First-principles data

With PBEsol, we obtain for Cd2 Pb4 Se3 Te3 (space group Cm) a volume of 28.7 Å³/atom.